Simulation summary

Q: What does transition-state theory on HSE06-D3(BJ)//r²SCAN+rVV10 give for the reaction O-H* + Ru(acac)3 → O-Ru(acac)2* + Hacac (Ru(acac)3 = tris(acetylacetonato)ruthenium) at a full inhibitor layer of acetic acid (bound by AcOH + OH* → C2H3O2* + H2O; 0.7 per nm²) on methyl-terminated amorphous SiO2 with residual OH (2.8 Si-CH3 and 1.4 OH per nm²), a model of SiOCH (in-plane cell area 1.45 nm², pressure of the gas 10 Pa) (remark: not checked against measurements; one patch of a glass that a learned potential made; the slab may have a lower form; with estimated vibrations)?
A: The log10 of the rate coefficient for desorption of the gaseous product in s⁻¹ at 250 °C is 8.0.

Q: What does transition-state theory on r²SCAN+rVV10 give for the reaction O-H* + GaMe3 → O-GaMe2* + CH4 (GaMe3 = trimethylgallium) at a full inhibitor layer of aniline (bound by aniline + OH* → C6H6N* + H2O; 4.2 per nm²), less one molecule per cell, on amorphous HfO2 surface bearing 6.7 OH groups per nm² (in-plane cell area 1.19 nm², pressure of the gas 10 Pa) (remark: not checked against measurements; one patch of a glass that a learned potential made; with estimated vibrations)?
A: The log10 of the rate coefficient for desorption of the gaseous product in s⁻¹ at 250 °C is 12.1 and the decadic logarithm of the reaction probability per incident molecule at 250 °C is -5.2.

Q: What does transition-state theory on r²SCAN+rVV10 give for the reaction Ru(EtCp)2 → C14H17Ru* + H* (by C-H scission, and then H2O leaves to the gas; Ru(EtCp)2 = bis(ethylcyclopentadienyl)ruthenium) at a full inhibitor layer of (dimethylamino)trimethylsilane (bound by SiMe3(NMe2) + H* → SiC3H9* + C2H7N; 2.8 per nm²), less one molecule per cell, on wurtzite CoO(0001) with 5.7 bridging OH per nm² (a model of cobalt's native oxide) (1.40 nm² cell, gas at 10 Pa) (remark: not checked against measurements; with estimated vibrations)?
A: The log10 of the rate coefficient for desorption of the gaseous product in s⁻¹ at 250 °C is 10.4 and the decadic logarithm of the reaction probability per incident molecule at 250 °C is -4.9.

Task: estimate the transition-state theory on r²SCAN+rVV10 result for the reaction C4H11O3Si* + H2O → Si(nBu)(OH)3 + OH* at a full inhibitor layer of butyltrihydroxysilane (bound by Si(nBu)(OH)3 + NH2* → SiC4H11O3* + NH3; 3.4 per nm²) on a-Si3N4 surface bearing 4.3 NH2 groups and 4.3 NH groups per nm² (in-plane cell area 1.16 nm², pressure of the gas 10 Pa) (remark: this method missed its lab check on layers' densities and losses; its edge-sharing tetrahedra may be unusually reactive; one patch of a glass that a learned potential made; the slab has a lower form).
Answer: log10 of the rate coefficient for desorption of the gaseous product in s⁻¹ at 250 °C 8.7 and decadic logarithm of the reaction probability per incident molecule at 250 °C -16.9